With hybrid DFT (HSE06), we obtain for the (001) surface of KAsF6 (C2/m) (8.4 Å film) an ionization potential of 11.66 eV. Calculations on the (110) face of Al2ZnNi3 (P4/mmm) (6.1 Å film) with DFT (PBEsol) yield a density of states within about 0.2 eV of the Fermi level of 0.423 states/eV per atom. Calculations on Ga4In3PAs6 (Cm) with SevenNet-l3i5 (machine-learned potential) yield an energy of formation of -0.30 eV per atom. Calculations on a (100) thin film of Ni5Fe4 (about 11 Å thick ({110} on the underlying cubic axes)) with hybrid DFT (HSE06) yield a calculated band gap of 0.00 eV. With hybrid DFT (HSE06), we obtain for AgRb2Cl7 (C2/m) a shortest distance between two atoms of 2.281 Å. With DFT (r2SCAN), we obtain for a neutral Sn-on-Pd antisite in Ba2Pd6SnP (R-3m) (30-atom cell, from the pure elements) a defect formation energy of 1.02 eV. Calculations on the (110) face of ordered Hg0.5Zn0.5S0.5Se0.5 (P222_1) (4.1 Å film) with AM05 yield an electron affinity of 3.43 eV. Calculations on InAgBaP2 (C2/m) with DFT (PBEsol) yield an energy of formation of -0.49 eV per atom. Calculations on a neutral Au vacancy (site 1 of 2) in Nb13Au3 (Pmmm) (32-atom cell, Nb-rich) with SOGGA (remark: doubtful: it includes the strain energy of another functional's geometry) yield a defect formation energy of 3.62 eV. Calculations on P substituting for As in CuAl3As2Se2 (P-4m2) (1 in 8) with hybrid DFT (HSE06) (remark: doubtful: it includes the strain energy of another functional's geometry) yield a substitution energy of -0.17 eV. Calculations on ordered SiSe0.5S0.5 (P1) with hybrid DFT (HSE06) yield a hole mass (harmonic mean over directions) of 0.524 m_e. With r²SCAN+D3(BJ)-ATM, we obtain for PtNa2S2 (Immm) a volume of 19.5 Å³ per atom.